At the DD-r2SCAN level, Nb(Hf) in monoclinic hafnium(IV) oxide (ground-state structure at each charge state q) (remark: not checked against measurements) shows a transition level above valence band (+1/0) of 4.15 eV, a pressure coefficient of the transition level's height above the valence band (+1/0) of 22 meV/GPa and a pressure coefficient of the transition level's depth below the conduction band (+1/0) of -14 meV/GPa. At the DFT-r2SCAN level, the Ge(Si)-O(C) complex in 4H-carborundum (ground-state structure at each charge state q) (remark: its two charges lie on unlike sites or axes; not checked against measurements) shows a transition level above valence band (+2/+1) of 1.36 eV, a pressure coefficient of the transition level's height above the valence band (+2/+1) of 12 meV/GPa and a pressure coefficient of the transition level's depth below the conduction band (+2/+1) of -10 meV/GPa. At the DFT-r2SCAN level, the Ca(Al)-Y(Al) complex in α-aluminum(III) oxide (ground-state structure at each charge state q) (remark: not checked against measurements) shows a transition level above valence band (0/-1) of 0.63 eV, a pressure coefficient of the transition level's height above the valence band (0/-1) of 4 meV/GPa and a pressure coefficient of the transition level's depth below the conduction band (0/-1) of 45 meV/GPa.